Computed values

Task: estimate the rVV10 result for C7H5N (Pc).
Answer: electron effective mass m* 2.20 m₀

Task: estimate the LDA (VWN) result for ordered Cs1.5Li1.5As (R-3m).
Answer: electron effective mass m* 0.18 m₀